## (1 1 0)-oriented Ag2Cu3Al8 surface (Cmmm), slab thickness = 6.8 Å
r2SCAN meta-GGA results
⟨dNN⟩: 2.490 Å
slab thickness d between the centres of the outermost atoms: 5.120 Å
minimum distance between any two atoms: 2.416 Å